First-principles data

## EuCoGe3 in I4mm, (100) surface, 6.4 Å film
DFT (PBEsol) results
mean distance to the nearest neighbour: 2.455 Å
distance between the film's outermost nuclei: 4.434 Å
shortest distance between two atoms: 2.255 Å

## Au3C4Nb8Sn in Imm2, #44
r2SCAN meta-GGA results
density of states within about 0.4 eV of the Fermi level: 0.440 states/eV per atom
energy of mixing from Nb2AuC and Nb2SnC in the P63/mmc structure: -26.00 meV/atom